DLPNO-CCSD(T)/CBS//B3LYP-D4 plus ωB97M-V/SMD solvation predicts that Ge-H bond breaking in GeH3-H (etchant: HF, solvent: water) (microsolvated by 3 additional H2O, c(etchant) = 1 mol/L, direct path without an adduct) (remark: this method missed its lab check; the change with temperature is unreliable; ωB97M-V's barriers for Ge and SiGe are far above those from measured etch rates) has a log10(k_Eyring/s⁻¹) per bond at 80 °C with 1 mol/L etchant of -12.2.
DD-PBE0 predicts that interstitial O in amorphous InGaZnO4 (cooled at 3 K/ps) (at a site where it rests at charge 0 as a peroxide ion, with O bonded to Ga at 2.04 Å, Zn at 2.13 Å, In at 2.27 Å, and O bonded to In at 2.16 Å, In at 2.20 Å, Fermi level at the conduction band minimum, against ½O2) (remark: a learned potential made the glass; not checked against measurements, and a related check on crystals missed; one site in one model) has an energy of formation for charge state -2 of -1.69 eV.
B2GP-PLYP-D3(BJ)//ωB97X-D3(BJ) gives the gas-phase dissociative ionization e⁻ + SiHEt3 → SiEt3 + H⁺ + 2 e⁻ (remark: not checked against measurements) a thermodynamic threshold energy at 0 K of 17.48 eV.
PBE0-D3(BJ) on r2SCAN+rVV10 geometries gives the reaction Si-CH3 + H2O → Si-OH + CH4 of one molecule with one Si-CH3 bond in amorphous Si36N22C28H54 (SiCN:H, [H] = 39 at.%) (for one representative 1.86 Å Si–C bond, attacked Si coordinated by 2 N and 2 C, leaving C by 3 H and 1 Si, at 110°, 110° and 113° to the breaking bond) (remark: the same calculation in r2SCAN+rVV10 missed its lab check on reaction energies; the glass is a bond-switching model) an E(reacted glass) + E(gas-phase by-product) − E(pristine glass) − E(gas-phase reactant) of -1.07 eV.
binary-encounter-Bethe (BEB) theory on Hartree-Fock orbitals with an ωB97M-V threshold predicts that gaseous TaI3 (name: tantalum triiodide) (remark: not checked against measurements; Hartree-Fock's electronic state may differ from DFT's; a ground state's spin is unsure) has a total electron-impact ionization cross section at 8 eV of 0.111 Å², a total electron-impact ionization cross section at 10 eV of 0.418 Å², a total electron-impact ionization cross section at 12 eV of 1.85 Å², a total electron-impact ionization cross section at 15 eV of 5.91 Å², a total electron-impact ionization cross section at 20 eV of 11.2 Å² and a total electron-impact ionization cross section at 30 eV of 16.7 Å².
scalar-relativistic Hartree-Fock gives an isolated system of one neutral calcium atom and one neutral germanium atom (lowest state found, E(AB) − E(A) − E(B)) (remark: not checked against measurements) a potential energy of interaction with the atoms 0.2 Å apart of 11724.9 eV, a potential energy of interaction with the atoms 0.25 Å apart of 7145.7 eV, a potential energy of interaction with the atoms 0.3 Å apart of 4624.8 eV, a potential energy of interaction with the atoms 0.35 Å apart of 3165.3 eV, a potential energy of interaction with the atoms 0.4 Å apart of 2270.4 eV and a potential energy of interaction with the atoms 0.45 Å apart of 1656.6 eV.
r2SCAN+rVV10 + harmonic transition-state theory on rescaled r2SCAN geometries and vibrations gives N_i diffusion in cubic Pd (space group No. 225) (in 1 bar NH3 + 1 bar H2, dilute limit assumed, compound phases excluded) (remark: the same calculation in r2SCAN missed its lab check on diffusivities; run without spin, though r2SCAN would give the crystal moments) a base-10 logarithm of the permeability in atoms per meter per second at 100 °C of -14.6, a base-10 logarithm of the permeability in atoms per meter per second at 400 °C of 2.6 and a base-10 logarithm of the permeability in atoms per meter per second at 800 °C of 10.8.
DD-r2SCAN predicts that the point defect O_C in 4H-SiC (space group No. 186) (cubic-like C lattice site (k), N↑ − N↓ = 1 at charge +1 and 0 at charge 0 (moments in μB), local-minimum but not lowest-energy structure at charge +1) (remark: such values missed their lab check) has an emission bandwidth at 0 K for hole capture by a center of charge 0 of 0.52 eV.
r2SCAN+rVV10//rev-vdW-DF2 predicts that dissociation of adsorbed SiH2Cl into SiHCl* and H* on Si-terminated TaSi2(10-12) (remark: the same calculation in rev-vdW-DF2 missed its lab check; further bonds break past the saddle) has an energy barrier for the surface reaction from the adsorbed initial state of 0.04 eV.
ωB97M-V//r2SCAN+rVV10 gives HfCl4 adsorbed on Si(111), with one F on each top Si atom (coverage 0.87 per nm², reacted: split into HfFCl3 (with F from the surface, on F) and Cl (on Si), 1 Hf-Cl bond opened) (remark: not checked against measurements; an idealized termination; other products may be lower) a reactive adsorption energy from the gas (negative if exothermic) of -0.60 eV.
rev-vdW-DF2 predicts that CoCl2 adsorbed on CoSi2(110) exposing both Co and Si atoms has a ΔZPVE on adsorption of 0.05 eV, a Bader charge on the adsorbate (net) of -0.83 e, a ΔΦ upon adsorption (1 adsorbate per 1.21 nm²) of 0.28 eV and a highest harmonic wavenumber of the adsorbate of 390 cm-1.
B2GP-PLYP-D3(BJ)//ωB97X-D3(BJ) predicts that the electron-induced dipolar dissociation of gaseous V(CF3)Cl3 into Cl⁻ and rearranged V(CF3)Cl2⁺ (remark: not checked against measurements) has a thermodynamic threshold energy at 0 K of 7.73 eV.
rev-vdW-DF2 predicts that an ordered monolayer of the alcohol C18H38O (R-OH → RO* + ½ H2, R = octadecyl) on bare W(110) (4.04 molecules per nm², 2 per cell) (remark: this kind of calculation missed its lab check; such changes were mostly too negative) has a change in work function after coating (Δφ) of -2.16 eV.
LC-ωPBE-D3(BJ)/SMD//B3LYP-D4 with no outer waters gives the aqueous conversion of [MoO3(H3SiO4)2(H2O)]²⁻ (distorted octahedral, singlet, ligand bound by 2 O, protonated at O ×6) to [MoO3(H3SiO4)2]²⁻ (trigonal bipyramidal, singlet, ligand bound by 2 O, protonated at O ×6) (balanced by liquid water; ligand, in any protonation state: silicate) (remark: not checked against measurements) a standard Gibbs energy difference (products − reactants) at 25 °C of -7.4 kJ mol⁻¹.
r²SCAN predicts that N on O's site next to Sr on Hf's site in monoclinic HfO2 (space group P21/c) (charge +2, at a 3-fold site of O, C1 symmetry, local vibrational mode: the 2nd highest of 2) (remark: its lab check passed, but had no case like this) has an ω_harm of 871 cm-1, a harmonic vibrational frequency (96-site supercell, single k-point) of 855 cm-1 and a ν̃_harm (¹⁴N → ¹⁵N at the defect's N) of 855 cm-1.
rev-vdW-DF2 gives orthorhombic TiSi(110) (space group No. 62) (outer planes as cut: Si/Si/Ti/Ti at depths of 0.0/0.3/0.7/1.2 Å, axes: 6.5 × 3.6 × 5.0 Å) (remark: not checked against measurements) a vacuum work function of 5.12 eV.